compound & space group & case & functional & result \\
\hline
MnKSbI6 & P312, no. 149 & Vac_I⁰, 27-site supercell & LDA & total spin moment ms of the cell 16 Bohr magnetons; maximum local spin moment 4.683 Bohr magnetons \\
SnTi2Mg & P4/mmm, no. 123 & Pb_Mg, on 1 of 8 sublattice sites & PET-OMAD-S (machine-learned potential) & substitution energy 0.35 eV \\